Computed values

According to G0W0 from HSE06 with spin-orbit coupling, GeSbTe (P-3m1, no. 164) (start: HSE06) has a G0W0 class margin of 0.21 eV, an E_inv (G0W0, negative for inverted bands) of -0.21 eV and a lasting inversion energy E_inv at the G_0W_0 level of -0.21 eV. According to r²SCAN+U, NiFe₂SiO₆ (P-1, no. 2) has an atomic volume of 10.5 Å³/atom. According to DFT-r2SCAN, Ga₂O₃ (Im-3m, no. 229) has a mass density of 5.71 g cm⁻³, a decomposition energy ΔEd (compound minus competing phases) of 205 meV/atom and an E_coh per atom of 4.72 eV per atom. Measurements on Ga2O3 (C2/m) find a cohesive energy of 4.94 eV per atom (heats of formation). Measurements on Ga2O3 (alpha, R-3c) find a density of 6.44 g/cm³. According to DFT-PBEsol, ScPd₂Al₄ (R-3m, no. 166) has an atomic volume of 16.3 Å³/atom. According to DFT-r2SCAN, Nb2V10Au3Hg (Pmmm) has a shear modulus G of 75 GPa and a Young's modulus of elasticity of 193 GPa. At the DFT-r2SCAN level, GeNbO₄ (Pna2₁, no. 33) shows an atomic volume of 11.8 Å³/atom. At the DFT-r2SCAN level, BeP (F-43m, no. 216) shows a net magnetic moment μ of 0.00 μ_B/atom. At the r²SCAN+rVV10 level, Ag₂Ge₂RuS₅ (P2₁/c, no. 14) shows a mass density of 5.23 g cm⁻³, a decomposition energy ΔEd (compound minus competing phases) of 117 meV/atom and an E_coh per atom of 3.94 eV per atom. At the DFT-r2SCAN level, Al₂Ge (Cmcm, no. 63) (non-spin-polarized) shows an atomic volume of 18.5 Å³/atom. According to r²SCAN+U, by a search for non-collinear orders, MnTcO₃ (R-3, no. 148) has a total magnetic moment allowing for noncollinear order of 2.00 μB per formula unit. At the DFT-r2SCAN level, KLaSi (Pmmn, no. 59) shows a formation energy from the elements of -0.52 eV per atom. At the DFT-r2SCAN level, Hf₃Au₄In₅ (P-43m, no. 215) shows an atomic volume of 22.5 Å³/atom.